| formula | space group | system | functional | remark | result |
|---|---|---|---|---|---|
| zinc-blende indium phosphide | F-43m | Ga-on-P substitution (GaP), total magnetization (μB): 2 for q = +2, 3 for q = +1 | r2SCAN meta-GGA | one charge is never the lowest (negative U); the same atoms are lower as another defect; the spin is unsure; one charge would lose its carrier to a band | mass-weighted displacement ΔQ between the charge states (+2/+1) 2.33 amu^½ Å; largest displacement of an atom between the charge states (+2/+1) 0.11 Å |
| gaseous InMe2(CH2Ph)⁻ | - | doublet, anion of: (benzyl)dimethylindium | ωB97X-D3(BJ) | - | zero-point energy 5.087 eV |
| bare TiN(100) | - | WCl5 adsorbed, 1.16 nm² cell, gas at 10 Pa | transition-state theory on r2SCAN+rVV10 | not checked against measurements | log10 of the equilibrium fractional coverage by the intact molecule, ignoring reactions (250 °C) 0.0 |
| amorphous InGaZnO4 with a low mass density of 4.75 g cm⁻³ | - | O atom (bonded to 2 In and 1 Ga; 3.84 Å from the defect) at interstitial H (charge -1; as H on metal; nearest metals Zn at 1.7 Å, In at 2.1 Å, Zn at 2.9 Å, In at 2.9 Å and Ga at 3.3 Å) | r2SCAN meta-GGA | such values missed their lab check; a learned potential made the glass; usually not the lowest form at this charge | quadrupole coupling C_Q of ¹⁷O 5.35 MHz; field-gradient asymmetry η 0.42 |
| AlCl3* dissociation to AlCl2* + Cl* at the (111) surface of copper | - | - | harmonic transition-state theory on RPBE//rev-vdW-DF2 | - | log10 of the forward rate constant in s⁻¹ (200 °C) 10.5; log10 of the forward rate constant in s⁻¹ (300 °C) 10.8; log10 of the forward rate constant in s⁻¹ (400 °C) 11.1; log10 of the backward rate constant in s⁻¹ (300 °C, per site at unit coverages) 12.0; log10 of the reaction probability per collision from the gas (300 °C) -3.2 |
| germanium-doped Hf0.5Zr0.5O2 in the polar Pca2_1 phase, Ge on 6.25% of cation sites | - | epitaxial constraint: polar phase (111), biaxial strain -1%, orientation of lowest energy for this phase, 1 SQS, Hf15Zr15Ge2O64 | HSE06 on r2SCAN+rVV10 geometries | not checked against measurements | calculated band gap (counting any defect levels) 5.57 eV |
| Ir(111)-(2×2)-O (θ = 1/4, fcc sites) | - | Cl atom (bonded to Zr; one of 2 alike) of intact adsorbed ZrCl4, θ = 0.98 nm⁻² | PBEsol ΔSCF on r2SCAN+rVV10 geometries | its lab check passed, but had no case like this | core-level Cl 2p3/2 binding energy (from the Fermi level, calibrated to one measured line) 197.93 eV |
| wurtzite AlN | P63mc | O on N's site next to interstitial H, in its lowest form at each charge | HSE06 hybrid DFT | not checked against measurements | lowest principal value of the elastic dipole (positive if it expands the crystal) (charge 0) 1.7 eV; middle principal value of the elastic dipole (positive if it expands the crystal) (charge 0) 1.7 eV; highest principal value of the elastic dipole (positive if it expands the crystal) (charge 0) 5.5 eV |
| silicon carbodiimide nitride (Si2CN4) | Aea2 | interstitial F atom (F_{i}) | HSE06 hybrid DFT | a lower state may be missing; the guest may have taken a host atom's site; the host's gap may be too narrow; this method missed its lab check | transition level above valence band (0/-1) 1.51 eV; transition level below conduction band (0/-1) 4.30 eV |
| gaseous W(OH) | - | name: hydroxotungsten | CCSD(T)//ωB97X-D3(BJ) | not checked against measurements; a ground state's spin is unsure | vertical ionization energy 7.47 eV; adiabatic ionization energy 7.43 eV; vertical electron affinity 0.76 eV; adiabatic electron affinity 0.91 eV |
| gas-phase reaction NiMe2(tmeda) → NiMe2 + tmeda | - | tmeda: tetramethylethylenediamine | ωB97M-V//PBE0-D3(BJ) | not checked against measurements; unsure, as CCSD(T) disagrees; a ground state's spin is unsure | bond dissociation enthalpy at 298 K 175.0 kJ/mol; Gibbs energy of reaction at 298 K and 1 bar 106 kJ/mol; Gibbs energy of reaction at 500 K and 1 bar 61 kJ/mol; Gibbs energy of reaction at 700 K and 1 bar 18 kJ/mol |
| Si2 adsorbed on Si-terminated IrSi(011) (axes b < a < c) | - | - | RPBE//rev-vdW-DF2 | the same calculation in rev-vdW-DF2 missed its lab check | formation energy (against SiH4(g) and H2(g)) -0.65 eV |